Within r²SCAN, Zn substituting for Al at the Σ5 (310)[001] symmetric tilt grain boundary in CsCl-type RhAl (substituting for Al 1.9 Å from the boundary plane, one solute atom per 0.84 nm²) (remark: not checked against measurements) is found to have a segregation energy from a substitutional site in bulk RhAl (negative if bound) of 0.22 eV.